r2SCAN run on Ba2TiNbO6 (Fm-3m) finished: cell parameter a = 8.097 angstrom, density ρ = 6.398 g/cm3, average nearest-neighbour interatomic distance = 2.189 angstrom, smallest first-neighbour distance of titanium = 2.019 angstrom, largest Ti–ligand distance in the first coordination shell = 2.019 angstrom
PBEsol run on Sr2CdO3 (I4/mmm) finished: cell parameter a = 3.556 angstrom, lattice parameter c = 14.73 angstrom, density ρ = 5.987 g/cm3, average nearest-neighbour interatomic distance = 2.362 angstrom, smallest first-neighbour distance of cadmium = 2.359 angstrom, largest Cd–ligand distance in the first coordination shell = 2.514 angstrom
r2SCAN run on ScAgW2O8 (I-4m2), at 7.5 GPa finished: cell parameter a = 7.078 angstrom, lattice parameter c = 6.217 angstrom, density ρ = 6.914 g/cm3, average nearest-neighbour interatomic distance = 1.840 angstrom, average distance from the W site to its 4 nearest neighbors = 1.772 angstrom
PBEsol run on La2SnSe (R-3m) finished: cell parameter a = 4.427 angstrom, lattice parameter c = 21.74 angstrom, density ρ = 6.420 g/cm3, average nearest-neighbour interatomic distance = 3.110 angstrom
r2SCAN run on Zn5SSe3Te (R3m) finished: cell parameter a = 4.034 angstrom, lattice parameter c = 49.40 angstrom, density ρ = 5.178 g/cm3, average nearest-neighbour interatomic distance = 2.437 angstrom
r2SCAN run on HfZr3Sn2N2 (P3m1) finished: cell parameter a = 3.292 angstrom, lattice parameter c = 14.60 angstrom, density ρ = 8.696 g/cm3, average nearest-neighbour interatomic distance = 2.465 angstrom
r2SCAN run on CuHg2BSe4 (I-4) finished: cell parameter a = 5.774 angstrom, lattice parameter c = 10.77 angstrom, density ρ = 7.320 g/cm3, average nearest-neighbour interatomic distance = 2.276 angstrom
r2SCAN run on CaCu2Si2N (Fmmm) finished: cell parameter a = 5.374 angstrom, unit-cell parameter b = 5.382 angstrom, lattice parameter c = 12.17 angstrom, density ρ = 4.477 g/cm3, average nearest-neighbour interatomic distance = 2.079 angstrom, avg. distance from Ca to its 4 NNs = 2.689 angstrom
r2SCAN run on BeHg3Se2Te2 (Pmm2) finished: cell parameter a = 4.263 angstrom, unit-cell parameter b = 4.316 angstrom, lattice parameter c = 12.58 angstrom, density ρ = 7.345 g/cm3, average nearest-neighbour interatomic distance = 2.613 angstrom
PBEsol run on V4N2PAs (P-6m2) finished: cell parameter a = 3.018 angstrom, lattice parameter c = 11.18 angstrom, density ρ = 6.362 g/cm3, average nearest-neighbour interatomic distance = 2.128 angstrom
r2SCAN run on GaAl3N4 (C2/m) finished: cell parameter a = 9.580 angstrom, unit-cell parameter b = 2.888 angstrom, lattice parameter c = 5.004 angstrom, density ρ = 5.035 g/cm3, average nearest-neighbour interatomic distance = 2.025 angstrom, cell angle beta (conventional cell) = 100.0 deg
r2SCAN run on NbCoGe (F-43m) finished: cell parameter a = 5.670 angstrom, density ρ = 8.178 g/cm3, average nearest-neighbour interatomic distance = 2.455 angstrom, avg. distance from Nb to its 4 NNs = 2.455 angstrom
r2SCAN run on Sc2TiN3 (I4/mmm) finished: cell parameter a = 3.117 angstrom, lattice parameter c = 13.17 angstrom, density ρ = 4.668 g/cm3, average nearest-neighbour interatomic distance = 2.146 angstrom
r2SCAN run on ScIn2AlN4 (Cmmm), -1% uniaxial strain along [001] finished: cell parameter a = 6.354 angstrom, unit-cell parameter b = 9.005 angstrom, lattice parameter c = 3.160 angstrom, density ρ = 6.569 g/cm3, average nearest-neighbour interatomic distance = 2.189 angstrom, smallest first-neighbour distance of nitrogen = 2.116 angstrom
r2SCAN run on In7AlAs8 (R3m) finished: cell parameter a = 4.281 angstrom, lattice parameter c = 83.94 angstrom, density ρ = 5.347 g/cm3, average nearest-neighbour interatomic distance = 2.605 angstrom
r2SCAN+rVV10 run on Zr2TiS6 (C2/m) finished: cell parameter a = 13.21 angstrom, unit-cell parameter b = 3.594 angstrom, lattice parameter c = 8.530 angstrom, density ρ = 3.590 g/cm3, average nearest-neighbour interatomic distance = 2.488 angstrom, cell angle beta (conventional cell) = 105.1 deg
r2SCAN run on Ni2C (I4/mcm), at 8 GPa finished: cell parameter a = 4.677 angstrom, lattice parameter c = 4.582 angstrom, density ρ = 8.576 g/cm3, average nearest-neighbour interatomic distance = 2.053 angstrom, average distance from the C site to its 10 nearest neighbors = 2.101 angstrom
r2SCAN run on MgTe (Fm-3m), at 0.5 GPa finished: cell parameter a = 5.925 angstrom, density ρ = 4.851 g/cm3, average nearest-neighbour interatomic distance = 2.963 angstrom, smallest first-neighbour distance of magnesium = 2.963 angstrom, largest Mg–ligand distance in the first coordination shell = 2.963 angstrom, relative volume change = -0.952 % [observed: MgTe (wurtzite, P63mc) at ambient pressure: density 3.85 g/cm³]
r2SCAN run on Y4Rh4PbSi3 (I4mm) finished: cell parameter a = 5.880 angstrom, lattice parameter c = 13.82 angstrom, density ρ = 7.358 g/cm3, average nearest-neighbour interatomic distance = 2.657 angstrom
HSE06 run on Zr2Ni2GaSb (I-42d) finished: cell parameter a = 5.987 angstrom, lattice parameter c = 11.96 angstrom, density ρ = 7.612 g/cm3, average nearest-neighbour interatomic distance = 2.561 angstrom, avg. distance from Ga to its 10 NNs = 2.816 angstrom
r2SCAN run on Ga2Al2AsSb3 (R3m) finished: cell parameter a = 4.278 angstrom, lattice parameter c = 41.86 angstrom, density ρ = 4.757 g/cm3, average nearest-neighbour interatomic distance = 2.586 angstrom
r2SCAN run on Co2FeAl (Fm-3m) finished: cell parameter a = 5.659 angstrom, density ρ = 7.356 g/cm3, average nearest-neighbour interatomic distance = 2.450 angstrom, smallest first-neighbour distance of aluminum = 2.450 angstrom, largest Al–ligand distance in the first coordination shell = 2.450 angstrom [observed: a = 5.73 Å (bulk)]
r2SCAN run on beta-Ga2O3 finished: cell parameter a = 12.26 angstrom, unit-cell parameter b = 3.039 angstrom, lattice parameter c = 5.808 angstrom, density ρ = 5.927 g/cm3, average nearest-neighbour interatomic distance = 1.862 angstrom, cell angle beta (conventional cell) = 103.8 deg [observed: a = 4.982, c = 13.433 Å (298 K, on the paper's own axes), density 5.88 g/cm³ (β, X-ray density)]
r2SCAN run on VTiCN (R3m), at 2.5 GPa finished: cell parameter a = 2.955 angstrom, lattice parameter c = 14.56 angstrom, density ρ = 5.647 g/cm3, average nearest-neighbour interatomic distance = 2.077 angstrom, smallest first-neighbour distance of carbon = 2.052 angstrom, largest C–ligand distance in the first coordination shell = 2.101 angstrom